According to vdW-DF-cx, a sheet of ZrTiTe4 (space group P2/m) (2 layers) (remark: doubtful: the k-mesh, or the interpolation on it, may be too coarse) has a density of states within about 0.2 eV of the Fermi level of 0.323 states/eV per atom.
According to PBEsol, a Pt(001) slab (3.9 Å film) has a density of states within about 0.2 eV of the Fermi level of 1.771 states/eV per atom.
At the r2SCAN level, a W2Mo(001) slab (space group Fmmm, orthorhombic) (20.0 Å film) shows a density of states within about 0.2 eV of the Fermi level of 0.544 states/eV per atom.
At the r2SCAN level, TiSnSe (space group P3m1, trigonal) shows a density of states within about 0.2 eV of the Fermi level of 0.640 states/eV per atom and a mean Fermi velocity of 4.155 10⁵ m/s.